First-principles data

1. a Ge vacancy near the interface of SiO2 on Si0.5Ge0.5(001) strained to Si, 6.4 Å into the Si0.5Ge0.5 from interface 1, at a site bonded to 2 Ge + 2 Si: DFT-HSE06 (remark: one site in one model; one charge is only metastable; the defect moves or rebonds away from this site; this method missed its lab check; includes rebonding) vertical level above valence band of Si0.5Ge0.5 (charge -4 to -3) 1.15 eV, relaxation energy after the vertical transition (charge -4 to -3) 0.07 eV, mass-weighted displacement ΔQ between the charge states (-3/-4) 10.4 amu^½ Å